formula & symmetry & system & functional & remark & result \\
\hline
trigonal WSi4C5 & P3m1 & - & AM05 & - & density of states within about 0.2 eV of the Fermi energy 0.173 states/eV per atom \\
TaPd2In & P4/mmm & - & DFT-PBEsol & - & lowest zone-center optical phonon frequency (negative if imaginary) 78.12 1/cm \\
hexagonal HfPdNiAl & P-6m2 & - & optB88-vdW & - & density of states within about 0.2 eV of the Fermi energy 0.609 states/eV per atom \\
hexagonal GdCuSi & P63/mmc & -3% isotropic strain within the (10-10) plane & DFT-r2SCAN & - & density of states within about 0.2 eV of the Fermi energy 0.291 states/eV per atom; spin polarisation near the Fermi level 57.91 %; highest spin moment of any atom 6.823 μB \\
orthorhombic HgBe2SeTe2 & C222 & - & r²SCAN-L & - & density of states within about 0.2 eV of the Fermi energy 0.018 states/eV per atom \\
monoclinic C12Cl8N4O2 & C2/m & - & HSE06+D3(BJ) & - & calculated minimum direct band gap 2.059 eV; reciprocal of the direction-averaged inverse hole effective mass 2.080 m₀ \\
tetragonal Ta7Ni & I4/mmm & - & MACE-MPA-0 (machine-learned potential) & - & volume per atom 17.2 Å^3/atom \\
orthorhombic MgSi2O5 & Cmcm & - & DFT-HSE06 & - & volume per atom 9.4 Å^3/atom \\
cubic BaPbScTiO6 & F-43m & - & MS-B86bl & - & net magnetization 0.00 μ_B/atom \\
rhombohedral Ni3Cd4 & R-3m & - & DFT-PBEsol & - & density of states within about 0.2 eV of the Fermi energy 0.524 states/eV per atom \\
rhombohedral PuCo3 & R-3m & +1.5% biaxial strain parallel to (0001), zero out-of-plane strain & DFT (LDA) & doubtful & density of states within about 0.4 eV of the Fermi energy 2.111 states/eV per atom; spin polarisation near the Fermi level 70.30 %; highest spin moment of any atom 4.527 μB \\
monoclinic Rb2GeBr3Cl2I & Cm & - & DFT-PBEsol & - & mean Rb-site bond distance (CN = 12) 3.712 Å \\
rhombohedral WSi3C4 & R3m & - & DFT-HSE06 & - & calculated band gap 0.00 eV \\
RhNiPt2Al4 & Imm2 & -2.4% uniaxial strain along [010], other dimensions held & DFT-HSE06 & - & density of states within about 0.4 eV of the Fermi energy 0.315 states/eV per atom \\
monoclinic Mn2RhSe4 & C2/m & magnetic moments in a 120° spiral & vdW-DF-cx & - & highest spin moment of any atom 2.862 μB; E − E(FM start) 16.51 meV per Mn atom \\
monoclinic WAlO4 & C2/m & +2.4% isotropic strain within the (001) plane & GLLB-SC & - & calculated band gap 1.93 eV \\